Computed values

Sc<sub>3</sub>Cr<sub>2</sub>O<sub>3</sub>Cl<sub>9</sub> (space group P-3, #147) by r2SCAN+rVV10 => elastic shear modulus 18 GPa, E 46 GPa
Mo<sub>2</sub>NiB<sub>2</sub>H (space group P4/mbm, #127) by r²SCAN => elastic shear modulus 142 GPa, E 369 GPa
alpha-tungsten(VI) oxide (space group P4/nmm, #129) by r2SCAN+rVV10 => elastic shear modulus 100 GPa, E 253 GPa
MnFePd2 (space group I4/mmm) by r²SCAN => elastic shear modulus 57 GPa, E 152 GPa
lithium chromium oxide (space group Fd-3m, #227) by r²SCAN => elastic shear modulus 91.8 GPa, E 228 GPa
YbLuMgSi<sub>2</sub> (space group Cmmm, #65) by r²SCAN => elastic shear modulus 59.2 GPa, E 140 GPa
LaAg (space group Cmcm) by r²SCAN => elastic shear modulus 9 GPa, E 25 GPa
calcite-type ferric borate by r²SCAN => elastic shear modulus 102 GPa, E 260 GPa; vs measured: shear modulus 115.1 GPa (trigonal, 298 K, Hill average of single-crystal stiffnesses, Brillouin scattering)
KLiTe (space group P4/nmm, #129) by r2SCAN+rVV10 => elastic shear modulus 13 GPa, E 33 GPa
Zn<sub>2</sub>Mo<sub>3</sub>O<sub>8</sub> (space group R3m, #160), NSP calculation by r²SCAN => elastic shear modulus 58 GPa, E 155 GPa
TaVNi<sub>2</sub>B<sub>6</sub> (space group Amm2, #38) by r²SCAN => elastic shear modulus 159 GPa, E 402 GPa
Ba<sub>3</sub>Zr<sub>3</sub>O<sub>6</sub>(BO<sub>3</sub>)<sub>2</sub> (space group P-62m, #189) by r²SCAN => elastic shear modulus 47.8 GPa, E 128 GPa